Simulation summary

compound & symmetry & case & functional & strain component in the direction normal to (0001) [%] \\
\hline
hexagonal ordered W$_{0.5}$Mo$_{0.5}$Te$_{2}$ & P$\bar{6}$m2, #187 & +2% biaxial strain in the (0001) plane & rev-vdW-DF2 & -1.021 \\
rhombohedral cadmium nickel oxide (CdNiO$_{2}$) & R$\bar{3}$m, #166 & +2.4% biaxial strain in the (0001) plane & DFT (PBE) & -2.605 \\